Calculated properties

When WFe$_3$Sr$_4$O$_{12}$ (space group P4/mmm) is calculated with r²SCAN+U, the formation energy is -2.51 eV/atom.
When CuZnIn2 (space group Amm2) is calculated with r²SCAN, the formation energy is 0.03 eV/atom.